Calculated properties

Q: What does DFT (LDA) give for Ag2Au [I4/mmm] (+3% biaxial strain in the (001) plane)?
A: The volume is 16.4 Å³ per atom.